crystal, space group, case, observed, method, remark, result
BeAs2, "C2/c, no. 15", at a pressure of 8 GPa, -, r2SCAN meta-GGA, -, computed band-gap energy 0.57 eV
TiW2NiSi4, Pm, -, -, PET-OMat-S (machine-learned potential), doubtful: it relaxed to a cell whose proportions differ from the given one's by over 8%, lowest Γ-point phonon frequency excluding acoustic modes (imaginary reported as negative) 85.22 cm^-1
Ba3Y2MoO9, P-3m1, -, -, revTPSS, doubtful: it includes the strain energy of another functional's geometry, ΔEf -2.95 eV/atom
CaLaAlS4, "P21/m, no. 11", -, -, r2SCAN meta-GGA, -, density 3.366 g/cm^3; mean NN distance 2.395 Å; lattice parameter a 6.599 Å; b 6.661 Å; cell length c 7.863 Å; lattice parameter β (conventional cell) 107.4 degrees
ordered Ga0.25In0.75P0.75As0.25, "Pm, no. 6", -, -, r2SCAN meta-GGA, -, average volume per atom 25.0 A^3/atom
C4H5IN2O, P-1, at 4 GPa, -, PBEsol+D3, doubtful, conduction-band effective mass 1.48 m_e
NaCrHfTe4, "Cm, no. 8", "AFM, alternating (110) planes", -, HISS, -, net magnetic moment μ 0.00 μB/atom
1T-TaS2, P-3m1, -, "TaS2 (phase not stated): formation enthalpy = -354 kJ/mol, or -1.223 eV/atom (298.15 K)", DFT-LDA, -, ΔEf -1.20 eV/atom
Hf4Rh4Sb3As, P-43m, -, -, HSE06 hybrid DFT, -, conduction-band effective mass 0.32 m_e
Pt3SSe5, "P31m, no. 157", uniaxial strain ∥ [11-20]: +1%, -, r²SCAN+D3(BJ), -, average volume per atom 20.6 A^3/atom
Fe4Co3MnB4, "Amm2, no. 38", -, -, rSCAN, doubtful: it includes the strain energy of another functional's geometry, ΔEf -0.26 eV/atom
Lu3O, "P63/mcm, no. 193", -, -, r2SCAN meta-GGA, -, lowest Γ-point phonon frequency excluding acoustic modes (imaginary reported as negative) 84.79 cm^-1
Nb2Ru3Mo4, P-3m1, -, -, r2SCAN meta-GGA, -, density of states within about 0.2 eV of the Fermi energy 0.993 states/eV per atom
WGaBr6, "F-43m, no. 216", -, -, HSE06 hybrid DFT, -, computed band-gap energy 0.00 eV
Ta2MoS2Se4, P3m1, -, -, r²SCAN+D3(BJ), -, average volume per atom 21.3 A^3/atom
V2NiAl2B2, "Cmmm, no. 65", -, -, RPA@r²SCAN, doubtful: it includes the strain energy of another functional's geometry, ΔEf -0.59 eV/atom